| Crystal | Theory | Remark | Result | experiment |
|---|---|---|---|---|
| nitinol/zinc sulfide (110) interface | r2SCAN with HSE06 band edges | this method failed its lab check | electron barrier 1.08 eV; hole barrier 2.28 eV | - |
| GaP0.375Sb0.625/In0.5625Ga0.4375As on InP(001) | HSE06 + spin-orbit coupling | - | electron barrier from the first layer into the second -0.751 eV; hole barrier from the first layer into the second 0.373 eV; calculated first layer's gap 0.979 eV; calculated second layer's gap 0.601 eV | - |
| rhombohedral PdCoO2(0001)/orthorhombic titanium digermanide (111) | r2SCAN+rVV10 | - | work of separation 4.16 J/m²; shortest distance across 2.24 Å; contact potential 0.02 eV | - |
| trigonal MgBe2N2(10-11)/monoclinic gallium oxide (100) stack | r2SCAN+rVV10 with HSE06 band edges | - | valence offset (film less substrate) 2.43 eV; conduction offset (film less substrate) 3.69 eV | - |
| magnesium oxide (001) covered by lead(001) | r2SCAN+rVV10 with HSE06 band edges | - | electron barrier 3.88 eV | - |
| copper/diamond(110) interface | r2SCAN with HSE06 band edges | this method failed its lab check | electron barrier 4.06 eV; hole barrier 1.24 eV | Cu on C (diamond): Schottky barrier for holes = 1.5 eV (film, (100) face, 298 to 973 K, B-doped about 1e17 cm-3, I-V thermionic emission fit) |
| hexagonal dysprosium(0001)/triclinic In4Sn3O12(01-1) | r2SCAN+rVV10 with HSE06 band edges | this method failed a lab check: a barrier's change between two metals on one substrate; 4f levels left out | electron barrier -0.52 eV; hole barrier 3.30 eV | - |
| tin monoxide (001) covered by platinum(111) | r2SCAN+rVV10 | this method failed its lab check | work of separation 2.33 J/m²; work of adhesion (at most twice the metal's surface energy) 2.33 J/m²; contact angle 84 degrees | - |
| Pm-3n W(100) on Pca21 HfO2(100) | r2SCAN+rVV10 | this method failed a lab check: work of separation | work of separation 2.73 J/m² | - |
| molybdenum monocarbide (10−11) covered by antimony(0001) | r2SCAN+rVV10 | - | work of separation 1.40 J/m²; work of adhesion (at most twice the metal's surface energy) 0.60 J/m²; contact angle 0 degrees; spacing 2.60 Å | - |
| molybdenum disilicide/InAlP2(110) interface | r2SCAN with HSE06 band edges | this method failed a lab check: a barrier's change between two contacts on one III–V crystal; this method failed a lab check: a barrier's change between two nitrides or other such compounds on Si or Ge | electron barrier 1.00 eV; hole barrier 1.23 eV | - |
| cubic TbHg(100)/cubic zinc aluminate (100) | r2SCAN+rVV10 | - | shortest distance across 2.19 Å; interface dipole -2.57 eV | - |
| Ti2AlC on 6H-SiC(0001) | r2SCAN with HSE06 band edges | this method failed its lab check | electron barrier 0.76 eV; hole barrier 2.15 eV | - |
| tetragonal copper indium sulfide (101)/trigonal zirconium diselenide (0001) | r2SCAN+rVV10 | - | work of separation 0.21 J/m²; shortest distance across 3.32 Å; interface dipole -0.12 eV | - |
| lanthanum scandate (001) covered by vanadium(110) | r2SCAN+rVV10 | - | spacing 1.31 Å | - |
| tetragonal niobium dioxide (100)/cubic carbon(110) | r2SCAN+rVV10 | - | shortest distance across 1.42 Å | - |
| a-ZrO2 with a largely disordered zinc overlayer, interfacial oxygen 4.5 nm⁻² | r²SCAN | a learned potential made the glass; this method failed its lab check | effective work function 4.464 eV | - |
| yttrium orthoaluminate (001) covered by iridium(111) | r2SCAN+rVV10 | this method failed a lab check: a work of adhesion's change between two substrates | work of separation 1.67 J/m²; work of adhesion (at most twice the metal's surface energy) 1.67 J/m²; contact angle 115 degrees | - |
| cubic LaMg(100)/orthorhombic zirconium monosilicide (010) | r2SCAN+rVV10 | - | work of separation 2.18 J/m²; shortest distance across 2.77 Å; contact potential -2.03 eV | - |
| Ni3Ge/H-terminated diamond(110) interface | r²SCAN | - | interface energy 0.71 J/m² | - |
| P-4m2 AlGaAs2(112) [zincblende (110)] on P-4m2 AlInAs2(100) [zincblende (110)], fit 4 | r2SCAN+rVV10 | not checked against measurements | valence offset (film less substrate) -0.16 eV; conduction offset (film less substrate) 0.08 eV | - |
| Ag(001) on AlF3(11−20) (rhombohedral trifluoride structure) | r2SCAN+rVV10 | - | spacing 2.52 Å | - |
| B2 ErMg(100)/orthorhombic Si2CN4(100) | r2SCAN+rVV10 | this method failed a lab check: work of separation | work of separation 2.38 J/m² | - |
| Im-3m Cr(110) on Fd-3m YRh2(110) | r2SCAN+rVV10 | - | work of separation 3.87 J/m²; shortest distance across 2.32 Å; contact potential 0.33 eV | - |